First-principles data

r²SCAN predicts that Na2NdP5O15 (Cc) has an ε_∞ (r2SCAN) of 2.55.
r²SCAN gives BaCaZnP2 (Cmc21) an ε_∞ (r2SCAN) of 8.84.
r²SCAN predicts that In7GeIrO8 (F-43m, cubic) has an ε_∞ (r2SCAN) of 6.82.
r²SCAN predicts that CaSi2O5 (Pbam, orthorhombic) has an ε_∞ (r2SCAN) of 3.21.